DFT results

When NH3-mediated Si–N bond cleavage in the Si(NH2)2F-NHSiH3 cluster model of SiN_x in water (3 additional explicit H₂O, etchant at 1 mol L⁻¹, associative reaction path) is calculated with ωB97M-V/SMD//B3LYP-D4 (remark: this method missed its lab check; the vibrations don't confirm a saddle), the E_elec rel. to isolated reactants (TS1, Si-O formation/H transfer) is -13.7 kJ/mol.

We ran scalar-relativistic ωB97M-V on a free pair of neutral boron and xenon atoms (state: lowest found, energy reference: free atoms) (remark: not checked against measurements) and found that its V(r = 2.8 Å) is 0.095 eV and its V(r = 3 Å) is 0.022 eV.